DFT results

| crystal | space group | experiment | functional | theoretical VBM–CBM gap [eV] |
|---|---|---|---|---|
| chalcopyrite zinc germanium phosphide | #122 | band gap = 2.2 eV (chalcopyrite, 298 K) | HSE06 | 1.87 |
| AgMg2Ga2NOF12 | Cm | - | HSE06 | 3.14 |
| AlF3 | Cmcm | AlF3 (R-3c): band gap = 11.0 eV (approximate value) | HSE06 | 10.26 |
| YCuNiS4 | Pm | - | r²SCAN+rVV10 | 0.00 |